First-principles data

Nb5Ga4 (space group P63/mcm), (11-22) surface, slab: large by BEEF-vdW, on RPBE's structures => E<sub>ads</sub> of OH (BEEF-vdW) -1.77 eV
ZrCuGe<sub>2</sub> (space group P4/nmm, no. 129), (112) surface by BEEF-vdW, on RPBE's structures => E<sub>ads</sub> of OH (BEEF-vdW) -1.38 eV, Cl adsorption energy (BEEF-vdW) -1.88 eV, BEEF-vdW adsorption energy of Cl relative to that of OH -0.50 eV
Cu<sub>15</sub>Ga<sub>4</sub>Ge (space group P4/mmm, no. 123), (115) surface by BEEF-vdW, on RPBE's structures (remark: relaxed again to a volume 8% larger than its try's) => E<sub>ads</sub> of OH (BEEF-vdW) 0.10 eV, Cl adsorption energy (BEEF-vdW) -0.88 eV, BEEF-vdW adsorption energy of Cl relative to that of OH -0.98 eV
Y<sub>2</sub>Ni<sub>5</sub>Cu<sub>5</sub> (space group Pmmm, no. 47), (001) surface by BEEF-vdW, on RPBE's structures => E<sub>ads</sub> of OH (BEEF-vdW) -2.07 eV, Cl adsorption energy (BEEF-vdW) -2.62 eV, BEEF-vdW adsorption energy of Cl relative to that of OH -0.55 eV
A15 Nb<sub>3</sub>Sn, (110) surface, slab: large by BEEF-vdW, on RPBE's structures => E<sub>ads</sub> of OH (BEEF-vdW) -2.14 eV
Er2NiCu (space group Amm2), (001) surface by BEEF-vdW, on RPBE's structures => E<sub>ads</sub> of OH (BEEF-vdW) -2.17 eV, Cl adsorption energy (BEEF-vdW) -2.81 eV, BEEF-vdW adsorption energy of Cl relative to that of OH -0.64 eV
ErCu4Ag (space group F-43m), (111) surface by BEEF-vdW, on RPBE's structures => E<sub>ads</sub> of OH (BEEF-vdW) -1.63 eV, Cl adsorption energy (BEEF-vdW) -2.27 eV, BEEF-vdW adsorption energy of Cl relative to that of OH -0.65 eV
CuAu6In2 (space group P42/mnm), (301) surface by BEEF-vdW, on RPBE's structures => E<sub>ads</sub> of OH (BEEF-vdW) 0.21 eV